Computed values

When an O atom (bonded to 1 Ga and 2 Zn at 1.83 to 1.95 Å) (the lower in coupling of 2 such) in amorphous InGaZnO4 (cooled at 3 K/ps) (defect-free, quenched sample 2) is calculated with r²SCAN with semicore states (remark: such values missed their lab check; a learned potential made the glass), the ¹⁷O quadrupole coupling constant (C_Q) is 4.77 MHz.
When a Ge dangling bond backed by two Si and one Ge near the interface of SiO2 on relaxed Si0.25Ge0.75(001) (1.4 Å into the Si0.25Ge0.75 from interface 1, total charge +1, reaction: Ge-H + H in a bond of the channel → bare Ge + H2) is calculated with DFT-HSE06 (remark: one path at one site in one model; the reactants have a lower arrangement; this method missed its lab check), the energy of the initial configuration referenced to the lone neutral dangling bond, a free H2 molecule and a hole at the Si0.25Ge0.75 VBM is 0.28 eV.
We ran HSE06 (partly with r²SCAN force constants) + T-matrix and Boltzmann transport on the copper interstitial in zinc-blende aluminum phosphide (q = +1, no scattering by free electrons or holes) (remark: the same calculation in r2SCAN missed its lab check on dopants that give free carriers; the defect's scattering is probably a little low) and found that its defect density threshold for 10% suppression of κph at T = 300 K is 3.3e+18 cm⁻³ and its defect density threshold for 50% suppression of κph at T = 300 K is 7.1e+19 cm⁻³.
When a surface Co atom (bonded to 9 Co, and to Ga of the adsorbate; level with the adsorbate-free surface's top heavy atom; one of 3 alike) beside reacted GaMe3 (split into CH3Ga (on Co) and 2 × CH3 (on Co)) on pristine Co(0001) (1.19 nm⁻² coverage) is calculated with RPBE ΔSCF on r²SCAN+rVV10 geometries (remark: its lab check passed, but had no case like this; other products may be lower; about the mean of a spin-split line), the Co 2p3/2 binding energy shift relative to the substrate peak is -0.14 eV.
We ran LAK + defect scattering theory on antisite aluminum on the nickel sublattice in Ni5Al3 (Cmmm) (the 4h Ni site, with the a axis shorter than b) (remark: not checked against measurements) and found that its average residual resistivity per at.% over crystal directions, dilute limit is 25.8 μΩ cm per at.%.
We ran scalar-relativistic r²SCAN on a pair of neutral Zn and Sr atoms in vacuum (lowest electronic state found, relative to the separated-atom limit) (remark: not checked against measurements) and found that its interaction energy ΔE_int at 3.25 Å is -0.026 eV and its interaction energy ΔE_int at 3.5 Å is -0.100 eV.
When the gas-phase dissociative electron attachment e⁻ + WO2H2 → W(O)H2 + O⁻ is calculated with CCSD(T)//ωB97X-D3(BJ) (remark: not checked against measurements; some of this molecule's thresholds have a large triples correction), the thermochemical threshold at 0 K is 6.13 eV.
We ran r²SCAN-D4//ωB97X-D3(BJ) on the gas-phase electron-impact dissociative ionization e + W(CO)4(NH3) → W(CO)4⁺ + NH3 + 2e (remark: not checked against measurements) and found that its thermochemical threshold at 0 K is 9.92 eV.